Formula	System	Method	Remark	⁷¹Ga quadrupolar coupling constant C_Q [MHz]
amorphous InGaZnO<sub>4</sub>	Ga atom (bonded to 4 O; 3.27 Å from the defect) at an O vacancy holding one H (charge +1; as H on metal; the missing O was bonded to 3 In and 1 Zn; nearest metals Zn at 1.8 Å, In at 2.2 Å, In at 2.3 Å, In at 2.5 Å and Zn at 3.0 Å)	LAK on r2SCAN geometries	such values missed their lab check; a learned potential made the glass	-19.7